## the gas-phase ion-pair formation e⁻ + MgCl(NHtBu) → Mg(NHtBu)⁺ (rearranged) + Cl⁻ + e⁻
ωB97M-V//ωB97X-D3(BJ) results
remark: not checked against measurements
Eth (thermochemical, 0 K): 7.89 eV

## amorphous In-Ga mixed oxide with a molar In-to-Ga ratio of 3:1, O atom (of those within 4 Å) whose 1s level changes most at an O vacancy (charge 0)
r2SCAN with half a core hole results
remark: such values missed their lab check; a learned potential made the glass; some sites may ionize in a larger cell; some sites aren't minima in HSE06; some sites include a lasting rearrangement of the glass
O K-edge XANES onset energy shift with respect to the same atom in the defect-free host, 14-site average: -0.43 eV
displacement of the oxygen K-edge absorption threshold energy from the same atom's defect-free value, minimum over 14 sites: -1.16 eV
highest value over 14 sites of the oxygen K-edge X-ray absorption onset shift, referenced to the same atom without the defect: 0.28 eV
spread (1 s.d.) of the X-ray absorption onset shift at the oxygen K edge among 14 sites: 0.39 eV
mean shift of the O K-edge absorption onset for the 5 sites coordinated by 2 In and 1 Ga, relative to the same atom in the defect-free structure: -0.35 eV
shift of the onset of the O K-edge absorption (relative to the same atom without the defect, mean over the 4 sites where it's bonded to 3 In): -0.55 eV

## fragmentation of the cyclic adsorbate CH(SiI)CHCHCHCH into Cp and SiI adspecies on the silicon-terminated (112) facet of tetragonal MoSi2
RPBE//rev-vdW-DF2 results
remark: not checked against measurements; the surface itself rearranges
reaction energy with each species adsorbed separately: 0.28 eV

## bixbyite In2O3 (Ia-3), vacancy of O, net spin 0 μB at charge +2 and 1 μB at charge +1
HISS results
remark: from an extrapolated curve; such values missed their lab check
lattice relaxation energy in charge state +1, starting from the relaxed structure of charge state +2: 0.69 eV
Huang-Rhys parameter for charge state +1, from the relaxed geometry of charge state +2: 26